Calculated properties

## the aqueous cleavage of the In-N bond of In(OH)F(H2O)-NHIn(OH)2(H2O) (a cluster model of InN) by OH⁻, 3 further explicit waters, etchant at 1 mol/L, hydrolysis
LC-ωPBE-D3(BJ)/SMD//B3LYP-D4 results
remark: this method missed its lab check; the change with temperature is unreliable; the metal has fewer neighbors than in many solids, so may react far more easily than its film; the metal may hold too few waters; ωB97M-V's barriers on metals are below measured ones; forms with a further bridge, which can be much lower, were left out
log10 of the Eyring rate constant per bond (s⁻¹) at 80 °C and 1 M etchant: 3.2

## breaking of the Si-O bond in a cluster model of SiO₂, Si(OH)₂F-OSi(OH)₃, on reaction with H₃PO₄ in the aqueous phase, 1 additional explicit water molecule(s), etchant 1 mol/L, associative pathway
LC-ωPBE-D3(BJ)/SMD//B3LYP-D4 results
remark: this method missed its lab check; the change with temperature is unreliable
log10 of the Eyring rate constant per bond (s⁻¹) at 80 °C and 1 M etchant: 3.2
log10 of the Eyring rate constant per bond (s⁻¹) at 160 °C and 1 M etchant: 3.0

## Si(OSiH₃)(NH₂)₂-NHSiH₃ + H₂F₃⁻ reaction in water (Si–N cleavage, silicon oxynitride cluster model), 1 M etchant, 3 more waters treated explicitly, associative channel
LC-ωPBE-D3(BJ)/SMD//B3LYP-D4 results
remark: this method missed its lab check; the change with temperature is unreliable; probably overstates the barrier, as another protonated group would leave first; ωB97M-V's Si-N barriers are far below those from measured etch rates
log10 of the Eyring rate constant per bond (s⁻¹) at 80 °C and 1 M etchant: 3.6

## the aqueous cleavage of the Si-Si bond of SiH(NH2)2-SiH3 (a cluster model of silicon-rich nitride) by water, 3 further explicit waters, in pure water, associative path
ωB97M-V/C-PCM//B3LYP-D4 results
remark: this method missed its lab check; the change with temperature is unreliable
base-10 logarithm of the per-bond Eyring rate (s⁻¹) in neat water at 80 °C: -0.2
base-10 logarithm of the per-bond Eyring rate (s⁻¹) in neat water at 160 °C: 0.7

## breaking of the Sc-O bond in a cluster model of Sc₂O₃, ScCl₂(H₂O)-OSc(OH)₂(H₂O), on reaction with H₃PO₄ in the aqueous phase, pathway with the entering group first bound to the metal, at 1 M etchant with 3 more explicit waters
PBE0-D3(BJ)/SMD//B3LYP-D4 results
remark: this method missed its lab check; the change with temperature is unreliable; the metal has fewer neighbors than in many solids, so may react far more easily than its film; the metal may hold too few waters; ωB97M-V's barriers on metals are below measured ones; forms with a further bridge, which can be much lower, were left out
log10 of the Eyring rate constant per bond (s⁻¹) at 80 °C and 1 M etchant: 6.9
log10 of the Eyring rate constant per bond (s⁻¹) at 160 °C and 1 M etchant: 7.8

## aqueous-phase scission of the indium–oxygen bond in InCl₂(H₂O)-OIn(OH)₂(H₂O) (a molecular model for In₂O₃) by H₂O₂ (whose oxygen–oxygen bond stays intact), pathway with the entering group first bound to the metal, at 1 M etchant with 3 more explicit waters
r2SCAN-D4/SMD//B3LYP-D4 results
remark: this method missed its lab check; the change with temperature is unreliable; the metal has fewer neighbors than in many solids, so may react far more easily than its film; the metal may hold too few waters; ωB97M-V's barriers on metals are below measured ones; forms with a further bridge, which can be much lower, were left out
log10 of the Eyring rate constant per bond (s⁻¹) at 80 °C and 1 M etchant: 7.7

## aqueous oxidation of the Si-H bond of SiH(NH₂)₂-H (a cluster model of H-rich nitride or polysilazane) by H₂O₂, 3 more waters included explicitly, 1 mol dm⁻³ etchant, oxidation proceeds stepwise
ωB97M-V/C-PCM//B3LYP-D4 results
remark: this method missed its lab check; the change with temperature is unreliable
log10 of the Eyring rate constant per bond (s⁻¹) at 80 °C and 1 M etchant: 0.9

## reaction Si(OH)₃-OAl(OH)₂(H₂O) + H2O assisted by H₃PO₄ (aqueous Si–O cleavage, Al silicate cluster model), 1 M etchant, 3 more waters treated explicitly, associative channel
LC-ωPBE-D3(BJ)/SMD//B3LYP-D4 results
remark: this method missed its lab check; the change with temperature is unreliable; the metal has fewer neighbors than in many solids, so may react far more easily than its film; the metal may hold too few waters; forms with a further bridge, which can be much lower, were left out
log10 of the Eyring rate constant per bond (s⁻¹) at 80 °C and 1 M etchant: 0.9
log10 of the Eyring rate constant per bond (s⁻¹) at 160 °C and 1 M etchant: 2.9